{"compound": "K₃NaMn₂Cl₉", "space_group": "P3̄m1, No. 164", "method": "r²SCAN+U+rVV10", "manganese site moment [μB]": 4.15}